First-principles data

- paratellurite (TeO₂), bromine on the oxygen site, substitution level 1/16: DFT-r2SCAN unit cell dimension c 8.234 Å, ⟨d⟩ from the doped site to its 2 NNs 2.841 Å, change in cell volume per atom 12.57 %
- Ag₃NO₃Se (space group R3c), platinum on the silver site, substitution level 1/12: DFT-r2SCAN unit cell dimension c 11.70 Å, ⟨d⟩ from the doped site to its 2 NNs 2.020 Å, change in cell volume per atom 0.055 %
- Pd6Ag2Cu3 (space group R-3m), Cd substituting for Pd (next to 3 Ag and 9 Pd), 16.7% Cd: DFT-r2SCAN (remark: doubtful) unit cell dimension c 72.32 Å
- In₃GaTe₂Se₂ (space group Pm): HSE06+D3 (remark: doubtful: the cell may not be fully relaxed) unit cell dimension c 9.176 Å, density 5.261 g/cm3, average interlayer spacing 8.913 Å
- AuCuF₆ (space group R3̄), cadmium on the gold site, substitution level 1/4: DFT-r2SCAN (remark: doubtful: two programs disagree under PBEsol) unit cell dimension c 13.95 Å, ⟨d⟩ from the doped site to its 6 NNs 2.199 Å, change in cell volume per atom -2.041 %
- Ba₃SrTaNbO₉ (space group P3m1): DFT-r2SCAN (remark: doubtful: two programs disagree under PBEsol) unit cell dimension c 7.618 Å
- Ni₅Sb₂ (space group P1̄), gold on the nickel site (site 3 of 4), substitution level 1/20: DFT-r2SCAN (remark: doubtful: a label or description may not fit the structure that was computed) unit cell dimension c 7.063 Å
- Pb3O4 (space group Pbam), In substituting for Pb (site 1 of 2), 1 in 12: DFT-r2SCAN unit cell dimension c 3.443 Å, ⟨d⟩ from the doped site to its 6 NNs 2.209 Å, change in cell volume per atom -2.528 %
- Pb₅Cd₂Se₂Te₅ (space group Cm), arsenic on the tellurium site (site 4 of 5), substitution level 1/15: DFT-r2SCAN unit cell dimension c 25.66 Å, ⟨d⟩ from the doped site to its 6 NNs 2.925 Å
- PdTl₂F₆ (space group P3̄m1), indium on the thallium site, substitution level 1/6: DFT-HSE06 (remark: doubtful: two programs disagree under PBEsol) unit cell dimension c 4.984 Å, ⟨d⟩ from the doped site to its 12 NNs 3.177 Å
- Li₈IrO₆ (space group R3̄), phosphorus on the oxygen site, 16.7% P-doped: DFT-PBEsol unit cell dimension c 16.18 Å, ⟨d⟩ from the doped site to its 7 NNs 2.427 Å, change in cell volume per atom 15.39 %
- Sn₂TiO₄ (space group P4₂/mbc), calcium on the tin site, substitution level 1/8: DFT-PBEsol unit cell dimension c 5.952 Å, ⟨d⟩ from the doped site to its 3 NNs 2.220 Å, change in cell volume per atom -1.797 %
- Sn₆SiO₈ (space group I4̄m2), tungsten on the tin site, substitution level 1/12: DFT-r2SCAN unit cell dimension c 10.43 Å, ⟨d⟩ from the doped site to its 2 NNs 1.898 Å, change in cell volume per atom -2.944 %
- H₂P₂ZrO₆ (space group P3̄): r²SCAN+D3(BJ) (remark: doubtful) unit cell dimension c 5.357 Å, average interlayer spacing 5.357 Å; vs experimental value: a = 5.418, c = 5.579 Å (α, powder diffraction)
- α-quartz GeO2 (space group P3121), Bi substituting for Ge, 1 in 9: DFT-HSE06 unit cell dimension c 5.739 Å, ⟨d⟩ from the doped site to its 4 NNs 2.083 Å, change in cell volume per atom 5.412 %
- ReSTe (space group I4̄m2), nickel on the rhenium site, substitution level 1/8: DFT-r2SCAN unit cell dimension c 10.25 Å, ⟨d⟩ from the doped site to its 3 NNs 2.308 Å, change in cell volume per atom 1.655 %